DFT results

With RPBE-D3//r²SCAN+rVV10, we obtain for Ru(EtCp)2 adsorbed on α-cristobalite SiO2(101) with 2.4 OSiMe3 and 2.4 OH per nm² (adsorbed as the whole molecule, 0.61 per square nanometre) (remark: not checked against measurements; one of several forms of this termination) a binding energy to the surface (negative if bound) of -0.65 eV.
Calculations on EtNH2 adsorbed on Si(100)-(2×1), with one OH and one H on each dimer, and every OH on the same side of the row (adsorbed as the whole molecule, 0.85 per square nanometre) with rev-vdW-DF2//r²SCAN+rVV10 (remark: not checked against measurements) yield a binding energy to the surface (negative if bound) of -0.83 eV.
With rev-vdW-DF2//r²SCAN+rVV10, we obtain for AlMe3 adsorbed on hydroxylated α-Al2O3(0001), with 15.3 bridging OH per nm² (adsorbed as the whole molecule, 0.73 per square nanometre) (remark: not checked against measurements; counts from the monomer, though the vapour can be largely dimers) a binding energy to the surface (negative if bound) of -1.49 eV.
With rev-vdW-DF2//r²SCAN+rVV10, we obtain for Cl2 on chlorinated monoclinic HfO2(-111) with 2.3 singly coordinated (terminal) and 6.9 bridging Cl per nm² (adsorbed as the whole molecule, 0.76 per square nanometre) (remark: not checked against measurements) a binding energy to the surface (negative if bound) of -0.30 eV.